Calculated properties

With r²SCAN, we obtain for Ni-decorated Σ7 (21$\bar{3}$0)[0001] STGB of HCP Ru (substitutional solute on the Ru site, 1.64 atoms nm⁻²) a min. Ni-Ru interatomic distance, d$_{min}$ of 2.35 angstrom, a Bader charge on the nickel solute of -0.02 e and a normal expansion relative to the clean grain boundary of -0.09 angstrom.